PdCo$_{3}$Ni$_{2}$ [P$\bar{6}$m2] by PBEsol+DMFT → calculated band gap 0.0 eV